DFT results

1. Heusler UAu2In: the free ion's multiplets effective magnetic moment of the free f ion at 300 K 3.8 μ_B
2. CeZrSb [I4/mmm]: the free ion's multiplets effective magnetic moment of the free f ion at 300 K 2.6 μ_B
3. EuSiF6 [R-3m]: the free ion's multiplets effective magnetic moment of the free f ion at 300 K 7.9 μ_B